First-principles data

[r2SCAN on HSE06 geometries] bixbyite In2O3 in Ia-3, Mg on In's site next to Ti on In's site, charge +1, spin 1/2, on the In site with 6 O at a mean 2.18 Å and the In site with 6 O at a mean 2.19 Å, about C1 symmetry (remark: a lower, rearranged state exists): total spin population on the In atoms = -0.01 electrons, total spin population on the Mg atoms = 0.00 electrons, total spin population on the O atoms = 1.06 electrons, total spin population on the Ti atoms = -0.05 electrons